Simulation summary

[WC] InRhF6 (R-3), Mn substituting for Rh, 1 out of 4: maximum local spin moment = 3.608 μB
[PBEsol+D3(BJ)] PbO2 (Pnma): calculated energy band gap = 0.00 eV; vs lab value: PbO2 (β, P42/mnm): optical gap 1.7 eV
[r2SCAN+SOC] Nb3Al5 (P4/mmm), Ga substituting for Al (next to 6 Al and 6 Nb), 1 out of 20: density of electronic states g(E) within roughly 0.4 eV on either side of the Fermi level = 0.401 states/eV per atom
[HSE] SrMg6Zn4 (P-6m2), Pb substituting for Mg (12-fold site), 1 out of 18: density of electronic states g(E) within roughly 0.4 eV on either side of the Fermi level = 0.322 states/eV per atom
[r2SCAN+D3(BJ)] BaAs2O6 (C2/c), Ge substituting for As (6-fold site), 1 out of 8: total spin moment ms of the cell = 1 μB, maximum local spin moment = 0.132 μB
[optB88-vdW] YPd2Sb (P63/mmc), (11-20) surface, 11.3 Å film: density of electronic states g(E) within roughly 0.2 eV on either side of the Fermi level = 0.585 states/eV per atom
[HSE] Rh3CoGa4 (110) (P4/mmm), 6.3 Å thick (remark: doubtful: it includes the strain energy of another functional's geometry): surface energy γ = 1.43 J m⁻²
[HSE] CdVO3 (Pnma), neutral O vacancy (4-fold site), supercell size: 40 atoms, reference: pure elements: formation energy = 3.86 eV
[rMS-RPBEl] Ca2Au6Sb, thin (10-10)-oriented layer, thickness ≈ 11 Å, indices referred to the ordered cell, Pt substituted for the outermost Au: work function Φ = 3.84 eV
[HSE12s] CsSnF2Br (Cm), (010) surface, 3.6 Å film (remark: doubtful: it includes the strain energy of another functional's geometry): surface energy γ = 0.10 J m⁻²
[r²SCAN] Y2HfZrN4 (P2/m), neutral Y-on-Hf antisite, 32-atom simulation cell: density of electronic states g(E) within roughly 0.4 eV on either side of the Fermi level = 0.201 states/eV per atom
[r²SCAN] BaSnZnSb2 (Cc): density of electronic states g(E) within roughly 0.4 eV on either side of the Fermi level = 0.115 states/eV per atom
[DFT-LDA] In4Ga4Se7Te (Pm), Pb substituting for In (site 1 of 4), 1 in 8 (remark: doubtful): total spin moment ms of the cell = 0.174 μB, maximum local spin moment = 0.037 μB
[HSE] bct Sn (I4/mmm), (101) surface, 15.4 Å film (remark: doubtful): work function Φ = 4.03 eV; vs lab value: Sn (γ): work function 4.38 eV (outgassed surface, photoelectric threshold)
[HSE12+SOC] InAl5N3P3 (P3m1), Ge substituting for P (next to 3 Al and 1 In), 1 out of 12: density of electronic states g(E) within roughly 0.4 eV on either side of the Fermi level = 0.059 states/eV per atom
[r²SCAN] La2Co5B4 (Fmmm), Zn substituting for Co (site 2 of 3), 1 out of 15: lattice constant a = 5.155 angstrom, unit cell dimension b = 9.740 angstrom, c-axis lattice parameter = 10.61 angstrom, average distance from the dopant site to its 4 nearest neighbors = 2.129 angstrom, ΔV_atom/V_atom = 1.225 %
[GGA-PBEsol] Ti4MnSe8 (R-3m), Sn substituting for Ti (site 2 of 2), 1 out of 16: maximum local spin moment = 4.035 μB
[GGA-PBEsol] Sn3Si7 (Imm2) (remark: doubtful: it relaxed to a cell whose proportions differ from the given one's by over 8%): density of electronic states g(E) within roughly 0.4 eV on either side of the Fermi level = 0.129 states/eV per atom
[HSE] Fr2NaAsBr6 (Fm-3m): electron effective mass m* = 0.40 m_0
[GW (G₀W₀@r2SCAN)] PdSnS (001) (P213), 9.2 Å thick: calculated energy band gap = 0.95 eV
[optPBE-vdW] Cu3Ga8Ge4 (C2): density of electronic states g(E) within roughly 0.4 eV on either side of the Fermi level = 0.315 states/eV per atom
[AM05+U] InGaZnO4 (R3m): calculated largest spacing between adjacent energy levels near the Fermi level = 1.834 eV, calculated electronic gap between occupied and empty levels = 1.834 eV; vs lab value: InGaZnO4 (phase not stated): band gap 3.4 eV
[MVS] TaMoN (010) (Cm), 4.4 Å thick: density of electronic states g(E) within roughly 0.2 eV on either side of the Fermi level = 0.436 states/eV per atom
[HSE] Au3Sb2 (Pbam) (remark: doubtful: it includes the strain energy of another functional's geometry): heat of formation = 0.04 eV per atom
[optPBE-vdW] InNiBi (F-43m): density of electronic states g(E) within roughly 0.2 eV on either side of the Fermi level = 0.435 states/eV per atom, ⟨vF⟩ = 7.620 10⁵ m/s
[SOGGA] La2SnO (100) (P4/nmm), 9.4 Å thick (remark: doubtful: it includes the strain energy of another functional's geometry): surface energy γ = 1.02 J m⁻²
[r²SCAN] Sc4PdAg3 (110) (P4/mmm), 7.1 Å thick: mean distance to the closest neighbouring atom = 2.829 angstrom, slab thickness d between the centres of the outermost atoms = 4.832 angstrom, separation of the closest pair of atoms = 2.655 angstrom
[HSEsol] Zr4WZn3 (P4/mmm), (110) surface, 11.8 Å film: density of electronic states g(E) within roughly 0.2 eV on either side of the Fermi level = 0.613 states/eV per atom
[MS0] AgCuAl2Se4 (100) (I-42m), 8.4 Å thick: CBM depth below vacuum = 4.69 eV
[HSE] RuGa2Al6 (P31m), neutral Ga vacancy, 27-atom cell: density of electronic states g(E) within roughly 0.4 eV on either side of the Fermi level = 0.270 states/eV per atom
[r²SCAN] Ca3YAl8 (P3m1): lattice constant a = 5.645 angstrom, c-axis lattice parameter = 9.083 angstrom
[r²SCAN] FeCo9 (P-6m2), Ni substituting for Co (site 5 of 5), x_Ni = 3.7%: density of electronic states g(E) within roughly 0.4 eV on either side of the Fermi level = 0.792 states/eV per atom, spin polarization P close to the Fermi level = -66.48 %, total spin moment ms of the cell = 54.65 μB, maximum local spin moment = 2.801 μB